[r2SCAN] barium tetragermanate (space group P321), temp. 600 K: frequency below which phonons contribute 50% of κ_L in 100 nm grains = 72 cm⁻¹, frequency below which phonons contribute 90% of κ_L in 100 nm grains = 314 cm⁻¹